First-principles data

At the r2SCAN+D3(BJ)+SOC level, a (110) slab of SnAuPd4 (space group No. 12) (7.1 Å film) shows a surface energy of 1.94 J/m2.
At the r²SCAN level, Ga2Ni6N (space group No. 225) shows a density of states within about 0.4 eV of the Fermi level of 0.601 states/eV per atom.
At the PBEsol+SOC level, the neutral Ba self-interstitial in Cr2Tl2BaO8 (space group No. 166) (26-atom cell) shows a net spin moment of the cell of 1.98 μB, a largest spin moment on one atom of 0.776 μB and a largest orbital moment on one atom, in size of 0.053 μB.
According to PBEsol+DMFT, NiMnBa2As2N (space group No. 1) has a largest lasting moment of a d shell in the paramagnet of 2.774 μB and a largest instantaneous moment of a d shell of 3.167 μB.
At the HSE06 level, neutral Cu at an interstitial site in ordered Mg0.2Zn0.8S0.6Te0.4 (space group No. 8) (30-atom cell) shows a theoretical widest gap near the Fermi level of 0.931 eV and a theoretical gap between filled and empty levels of 0.000 eV.
According to r²SCAN, a (0001) slab of Sc3YMg3 (space group No. 176) (7.8 Å film) has a density of states within about 0.2 eV of the Fermi level of 1.714 states/eV per atom.
According to LDA, a (001) slab of Ti6C2N (space group No. 136) (9.2 Å film) (remark: doubtful: it includes the strain energy of another functional's geometry) has a surface energy of 3.37 J/m2.
At the PET-MAD-S 1.6 (machine-learned potential) level, Nb5Mo (space group C2/m) shows a volume of 17.8 Å³/atom.
According to revTPSS, neutral antisite Ni on the Co sublattice in Co2NiTe4 (space group No. 141) (28-atom cell) has a density of states within about 0.4 eV of the Fermi level of 0.425 states/eV per atom.
At the SCAN+rVV10 level, neutral H at an interstitial site in ZnMg5 (space group No. 123) (54-atom cell) shows a density of states within about 0.4 eV of the Fermi level of 0.380 states/eV per atom.
According to TASK, Pb substituting for Ag in Ba2SrAg6 (space group P6/mmm) (8.33% Pb) has a density of states within about 0.4 eV of the Fermi level of 0.408 states/eV per atom.
At the PBEsol level, Pt2B (space group Fddd) shows a bulk modulus of 259 GPa.